1. RuIrGa2 in Fm-3m, no. 225: r2SCAN average Bader volume of Ru 15.7 Å³, average Bader volume of Ir 18.5 Å³, average Bader volume of Ga 10.1 Å³